Calculated properties

[HSE06-D3(BJ)//r²SCAN+rVV10 with a ωB97M-V cluster correction] α-cristobalite SiO2(101) with a single-silanol surface concentration of 4.9 × 10¹⁴ cm⁻², reaction O-BCl2* + H2 → O-BHCl* + HCl (co-reactant's ligand exchange; following O-H* + BCl3 → O-BCl2* + HCl; the grafted B is bonded to one O of the surface), cell area 1.63 nm² (remark: r2SCAN+rVV10 missed its lab check on barriers): activation energy E_a measured from the adsorbed state = 1.77 eV, TS energy relative to isolated reactants = 1.69 eV, ΔE‡_rev (adsorbed products → TS) = 1.52 eV, overall kinetic barrier (largest E_later − E_earlier over all pairs of states, counting desorption) = 1.77 eV